DFT results

Calculations on cubic spinel Ge2SiN4 (biaxial ε_∥ = -0.75%, (001) plane) with PET-OMat-S (machine-learned potential) yield a total energy per atom referenced to zero strain of 1.604 meV atom⁻¹ and a mean in-plane stress σ_∥ (positive = tensile) of -3.612 GPa. With PET-OMat-S (machine-learned potential), we obtain for Na4MgSi2Se6 (C2) (-3% uniaxial strain along [100], other dimensions held) a total energy per atom referenced to zero strain of 4.187 meV atom⁻¹ and a uniaxial stress σ (positive in tension) of -1.887 GPa. Calculations on AgGa2PSe2 (I-4m2) (+1% biaxial strain in the (001) plane) with MACE-MPA-0 (machine-learned potential) yield a total energy per atom referenced to zero strain of 0.999 meV atom⁻¹ and a mean in-plane stress σ_∥ (positive = tensile) of 0.659 GPa. Calculations on InGa3Al4N2P6 (Cm, #8) (strained +1.2% in shear between [100] and [010]) with DFT-PBEsol yield a total energy per atom referenced to zero strain of 0.287 meV atom⁻¹ and a shear stress τ of 0.413 GPa. Calculations on Cs2ScI5 (P4/mmm, #123) (ε = +1.5% along [001], all other strain components zero) with LAK yield a total energy per atom referenced to zero strain of 1.050 meV atom⁻¹ and a uniaxial stress σ (positive in tension) of 0.479 GPa. Calculations on CsScH2P2O8 (P2_1/c, #14) (+1.5% uniaxial strain parallel to [100]) with r²SCAN+D3(BJ) yield a total energy per atom referenced to zero strain of 0.794 meV atom⁻¹ and a uniaxial stress σ (positive in tension) of 1.333 GPa. Calculations on CsRbLa2O4 (P-6m2, #187) (ε = -3% along [1-100], all other strain components zero) with DFT (LDA) yield a total energy per atom referenced to zero strain of 9.295 meV atom⁻¹ and a uniaxial stress σ (positive in tension) of -5.114 GPa. Calculations on Ruddlesden-Popper Ca3Ti2O7 (biaxial ε_∥ = +1.5%, (001) plane) with rigid-ion Morse (force field) yield a total energy per atom referenced to zero strain of 4.555 meV atom⁻¹ and a mean in-plane stress σ_∥ (positive = tensile) of 3.985 GPa. Calculations on Ti4Co2AgIn4 (P2/m) (+2.4% biaxial strain in the (001) plane) with DFT-PBEsol yield a total energy per atom referenced to zero strain of 10.23 meV atom⁻¹ and a mean in-plane stress σ_∥ (positive = tensile) of 3.880 GPa. With DFT-r2SCAN, we obtain for a sheet of Sn2SeTe (biaxial in-plane strain ε = +1.2%) a total energy per atom referenced to zero strain of 1.997 meV atom⁻¹ and a mean normal membrane stress (tension positive) of 1.037 N/m. With PET-OMat-S (machine-learned potential), we obtain for Sc3UCo6Ge2 (P3m1, #156) (biaxial ε_∥ = +3%, (0001) plane) a total energy per atom referenced to zero strain of 18.30 meV atom⁻¹ and a mean in-plane stress σ_∥ (positive = tensile) of 6.578 GPa. Calculations on ZnSnSb2 (I-42d, #122) (ε = +3% along [100], all other strain components zero) with DFT-r2SCAN yield a total energy per atom referenced to zero strain of 6.166 meV atom⁻¹ and a uniaxial stress σ (positive in tension) of 2.027 GPa.